First-principles data

monoclinic PrP2 (space group No. 14) by r²SCAN+rVV10 (remark: 4f levels left out) => calculated band gap 0.00 eV
monoclinic Zr2TaC2(131) surface (space group No. 15) by r²SCAN => surface energy γ 2.03 J m⁻²
monoclinic Sc5MoN6 (space group No. 12) by r²SCAN => G 172 GPa, E-modulus 409 GPa
monoclinic Mg2ZnTe3 (space group No. 9) by derived from AMSET without the carriers' screening of phonons (r²SCAN's bands fitted to HSE06's, with spin-orbit coupling), and from the phonons' Boltzmann equation (r²SCAN) => ZT_max (p-type, T = 900 K, κph scaled from 300 K) 0.297
orthorhombic MgCd2Se3 (space group No. 44) by AMSET without the carriers' screening of phonons (r²SCAN's bands fitted to HSE06's, with spin-orbit coupling) => μh (AMSET, 600 K) 7 cm² V⁻¹ s⁻¹, AMSET-calculated p-type power factor maximized over carrier concentration at 600 K 8.3 μW/(cm K²), S (AMSET, p = 10¹⁹ cm⁻³, T = 600 K) 443 uV/K, peak p-type ZT at 600 K with an assumed lattice thermal conductivity 0.35, AMSET hole mobility along the second-best axis at 600 K 6 cm² V⁻¹ s⁻¹, 1/τ_POP (holes, pure crystal, 600 K) 242.2 per ps
Ca3Si2O7 (space group P21/c) by r²SCAN => G 48 GPa, E-modulus 123 GPa
tetragonal Sr2Ca2Sb2O (space group No. 139) by r²SCAN's bands fitted to HSE06's (with spin-orbit coupling) => E_CBM − E_VBM of the bands used (HSE06+SOC) 1.24 eV
FeSi-type RuSi, temperature: 300, carriers: electrons, doping: 19 by r²SCAN => μe (AMSET, 300 K, second-best axis) 114 cm² V⁻¹ s⁻¹, fraction of electron scattering due to polar phonons in the pure crystal at 300 K 57 %, intrinsic electron–polar-phonon scattering rate at 300 K 5.5 per ps, μe (n = 10¹⁹ cm⁻³, 300 K, AMSET) 76 cm² V⁻¹ s⁻¹, σ (AMSET, ne = 10¹⁹ cm⁻³, T = 300 K) 196 S/cm, maximum n-type power factor along the best axis at 300 K (AMSET) 459.4 μW/(cm K²)